DFT results

Calculations on a substrate-free ultrathin film of anatase-type TiO2 (parent space group I41/amd, (101) orientation, 6 cation layers) (2×1 surface cell, unpassivated surfaces, 2 Lu_Ti and 1 V_O per 39 Å² supercell, dopants in the central layers of the slab) with one-shot HSE06 on r²SCAN+rVV10 orbitals and geometries (remark: not checked against measurements) yield a solution energy (taking up bixbyite Lu2O3 and giving off rutile TiO2) of 0.990 eV per Lu.